According to hybrid DFT (HSE06), the (010) Sc₃In₂Se₆ surface (C2/m) (5.8 Å film) (remark: doubtful: it includes the strain energy of another functional's geometry) has a surface energy of 0.8 J/m2.

According to SevenNet-l3i5 (machine-learned potential), the (100) MoCr₃Rh₄ surface (I4/mmm) (3.7 Å film) (remark: not the ground state) has a surface energy of 1.7 J/m2.

According to hybrid DFT (HSE06), the (010) NaSnF₂Cl surface (P2₁/m) (9.9 Å film) (remark: doubtful: it includes the strain energy of another functional's geometry) has a surface energy of 0.2 J/m2.

According to DFT (r2SCAN), the (100) Zr₈Au surface (I4/mmm) (19.1 Å film) has a surface energy of 1.8 J/m2.

At the SevenNet-0 (machine-learned potential) level, the (100) surface of CaTl2Br4 (C2/m) (18.3 Å film) shows a surface energy of 0.1 J/m2.

According to r²SCAN+SOC, the (100) CaGa₃Al surface (I4mm) (6.5 Å film) (remark: doubtful: it includes the strain energy of another functional's geometry) has a surface energy of 0.8 J/m2.

According to PET-OMat-S (machine-learned potential), the (101̄1) Y₄SeS₂ surface (R3̄m) (6.6 Å film) has a surface energy of 0.9 J/m2.

At the DFT-PBEsol level, the (112̄0) LiBa₂AgP₂ surface (P6̄m2) (4.4 Å film) shows a surface energy of 0.7 J/m2.